First-principles data

We ran r2SCAN+rVV10 on a-Ge10P15Te40Se35 (remark: a learned potential made the glass) and found that its ρ is 4.740 g/cc, its Young's modulus is 17.3 GPa, its mean coordination number (MCN) is 2.43, its average distance between bonded atoms is 2.509 angstrom and its formation energy E_f is 0.0209 eV atom⁻¹. We ran DFT (r2SCAN) on Ca70Zr20Mg5P5 metallic glass (remark: a learned potential made the glass) and found that its ρ is 2.242 g/cc, its mean coordination number (MCN) is 12.1, its average distance between bonded atoms is 3.692 angstrom and its formation energy E_f is 0.00160 eV atom⁻¹. We ran r2SCAN with HSE06's shift on a-Ge15Sb20Se65 (remark: a learned potential made the glass; this method failed a lab check: Tauc gap, between like materials) and found that its calculated E_Tauc is 1.60 eV. When a-Si0.85B0.15O0.627N0.866 is calculated with DFT (r2SCAN) (remark: a learned potential made the glass), the static dielectric constant ε0 is 6.16.